At the HSEsol level, tetragonal barium titanate in P4mm, #99 (ε_biax = +0.75% in the (100) plane) shows a calculated VBM–CBM gap of 3.2 eV. Experiment gives unstrained BaTiO3 (perovskite, P4mm) a band gap of 3.3 eV (approximate).
According to BLYP, MnZn3SeTe3 in Amm2 (at 2 GPa) has a calculated VBM–CBM gap of 0.3 eV.
At the HSE06 hybrid DFT level, anatase-type SnO2 in I41/amd shows a calculated VBM–CBM gap of 2.9 eV. As measured, SnO2 (P42/mnm) has a band gap of 3.6 eV (bulk).
According to HSE06 hybrid DFT, Pb2TiRuO6 in Pmm2 (+0.8% biaxial strain in the (001) plane) has a calculated VBM–CBM gap of 0.0 eV.